crystal & system & theory & remark & forward barrier from the beginning of the reaction path [eV] & relative energy of the transition state (zero = separated reactants) [eV] \\
\hline
hydroxylated α-cristobalite SiO₂(101) with 4.9 single silanols per nm² & reaction O-GaEt2* + O3 → O-GaEt(OOOEt)* (oxidant's insertion; following O-H* + GaEt3 → O-GaEt2* + C2H6; the grafted Ga is bonded to one O and one OH of the surface), 1.63 nm² slab cell & RPBE//r²SCAN+rVV10 & not checked against measurements; a barrierless path may exist; a higher saddle may lie on the way; one determinant describes ozone poorly; the saddle covers only a later part of the step & 0.05 & -0.32 \\